DFT results

formula  space group  system  theory  remark  result
monoclinic strontium gallium phosphide (Sr₃Ga₂P₄)  C2/c, monoclinic  substitutional Fe impurity at the Ga site (Fe_Ga)  r2SCAN with HSE06 band edges  -  (+/0) charge transition level above the VBM 0.08 eV; (+/0) charge transition level below the CBM 1.69 eV; (0/−) charge transition level above the VBM 0.93 eV; (0/−) charge transition level below the CBM 0.85 eV; (−/2−) charge transition level above the VBM 1.64 eV; (−/2−) charge transition level below the CBM 0.14 eV
MgNb2S4  Pnnm  (010) surface, ending in half a plane of Mg over 2 S  DFT-r2SCAN  -  outward displacement of the outermost Mg atoms relative to the slab centre -0.32 Å
BAs₀.₅₀₈P₀.₄₉₂  F-43m, cubic  chemically disordered alloy  DFT-r2SCAN  -  formation energy from the elements -0.28 eV atom⁻¹
monoclinic Cu₂In₂SeS₃  C2, monoclinic  substitutional F impurity at the Se site (F_Se)  r2SCAN with HSE06 band edges  further charges may be stable  (+/−) charge transition level above the VBM 1.03 eV; (+/−) charge transition level below the CBM 0.05 eV
monoclinic lithium gallium chloride (LiGaCl₄)  P2₁/c, monoclinic  (010) slab, Li termination above Cl  DFT-r2SCAN  -  E − E_VBM of occupied surface states 0.32 eV; direction-averaged surface stress (tensile positive) 0.0 N/m
orthoenstatite-type MgGeO₃  -  substitutional Cl impurity at the O site (Cl_O), Wyckoff 8c, x = 0.03, y = 0.69, z = 0.49, in the chemical potential limit that most favors the defect  r2SCAN with HSE06 band edges  -  formation energy in the +1 charge state with the Fermi level at the valence band maximum -1.62 eV; formation energy in the -1 charge state with the Fermi level at the valence band maximum 6.39 eV
tetragonal LaOF  -  native La interstitial (Laᵢ)  r2SCAN with HSE06 band edges  further charges may be stable  (3+/2+) charge transition level above the VBM 3.51 eV; (3+/2+) charge transition level below the CBM 2.86 eV
orthorhombic magnesium zinc selenide (MgZnSe₂)  Pmn2₁, orthorhombic  substitutional Al impurity at the Mg site (Al_Mg)  DFT-HSE06  -  (+/0) charge transition level above the VBM 2.97 eV; (+/0) charge transition level below the CBM 0.04 eV
trirutile Li₂GeF₆  -  F vacancy (V_F), Wyck. 4f, x/a = 0.28, y/b = 0.28, z/c = 0  r2SCAN with HSE06 band edges  -  (+/0) charge transition level above the VBM 5.59 eV; (+/0) charge transition level below the CBM 3.22 eV; (0/−) charge transition level above the VBM 6.04 eV; (0/−) charge transition level below the CBM 2.77 eV
monoclinic yttrium cobalt fluoride (Y₂CoF₈)  C2/m, monoclinic  (001) slab, F (out of 3 F) termination above Co, from the bulk band edges  r2SCAN+U  -  VBM depth below vacuum 8.82 eV
β-Li3TaO4  C2/c  interstitial Li, in the growth that favours it most  r2SCAN with HSE06 band edges  -  midgap formation energy -0.22 eV
monoclinic Ga₂O₃  -  Be-Be pair (Be_Ga–Be_Ga)  DFT-r2SCAN  the host may rearrange around Be_Ga–Be_Ga(+1)  (+/0) charge transition level above the VBM -0.02 eV
hexagonal calcium gallium nitride (Ca₆GaN₅)  P6₃/mcm, hexagonal  substitutional C impurity at the N site (C_N), 6g (0.7, 0, 0.25)  DFT-HSE06  -  (+/0) charge transition level above the VBM 0.38 eV; (+/0) charge transition level below the CBM 1.25 eV; (0/−) charge transition level above the VBM 1.43 eV; (0/−) charge transition level below the CBM 0.20 eV
α-quartz SiO2  P3221  P on Si's site  PBE0  -  metastable (+/0) charge transition level above the VBM 6.79 eV; metastable (0/−) charge transition level above the VBM 6.05 eV
orthorhombic cadmium zinc selenide (CdZn₃Se₄)  Amm2, orthorhombic  Zn-on-Cd antisite defect (Zn_Cd), at the chemical potential limit most favorable to the defect  r2SCAN+rVV10 with HSE06 band edges  Its formation energy is below zero at every Fermi level, so either the crystal takes up this defect in bulk, or a competing phase that would limit it isn't listed  midgap formation energy -0.19 eV
4H-SiC  -  P-Ti pair (P_C–Ti_Si)  DFT-HSE06  -  pairing energy (positive means attraction) for Fermi energy at the valence band edge 0.48 eV; pairing energy (positive means attraction) for Fermi energy at mid-gap 0.48 eV; pairing energy (positive means attraction) for Fermi energy at the conduction band edge 1.15 eV; pairing energy (positive means attraction) for neutral pair from neutral constituents 1.27 eV
VO₂(A)  P4/ncc, tetragonal  (110) slab, 2 O termination above VO  r2SCAN+U  -  outward displacement of the outermost O atoms relative to the slab centre 0.01 Å
tetragonal silver copper aluminum selenide (AgCuAl₂Se₄)  I-42m, tetragonal  Cu vacancy (V_Cu)  r2SCAN with HSE06 band edges  -  (0/−) charge transition level above the VBM 0.14 eV; (0/−) charge transition level below the CBM 1.60 eV
Zn3BeO4  Pmn21  Zn vacancy, site 2a at 0 0.15 0  r2SCAN with HSE06 band edges  -  zero-phonon transition energy for electron capture by the q = -1 defect 1.81 eV; lattice relaxation energy for electron capture by the -1 charge state 0.78 eV; mean energy of the phonons coupled to electron capture by a center of charge -1 71 meV; lower bound on the Huang–Rhys factor S for electron capture in charge state -1 11.0; classical energy barrier to non-radiative electron capture by the defect in charge state -1 0.34 eV; luminescence band maximum for radiative capture of an electron by the defect with charge -1 1.03 eV
cubic magnesium zinc selenide (MgZn₇Se₈)  F-43m, cubic  substitutional F impurity at the Se site (F_Se), Wyckoff position 16e at (0.13, 0.13, 0.13)  DFT-HSE06  -  (+/−) charge transition level above the VBM 2.20 eV; (+/−) charge transition level below the CBM 0.29 eV
sinoite (Si₂ON₂)  -  substitutional Ni impurity at the Si site (Ni_Si)  DFT-HSE06  further charges may be stable  spectral width of the emission at T = 300 K (h⁺ capture, initial q = -2) 0.70 eV
Ba2YMoO6  P-1  (1-10) surface, ending in O over 2 Ba, from the bulk band edges  r2SCAN+U  -  VBM depth below vacuum 2.44 eV
VF4  I4/mmm  -  r2SCAN+U+rVV10  -  exfoliation energy normalised by in-plane area 20.8 meV/Å²; E_exf per atom 61 meV per atom; depth of the monolayer valence band maximum below the vacuum level 8.85 eV; monolayer electron affinity 6.79 eV
scheelite-type CaMoO4  I41/a  Tb on Ca's site, in the growth that favours it most  r2SCAN with HSE06 band edges  further charges may be stable  midgap formation energy -1.28 eV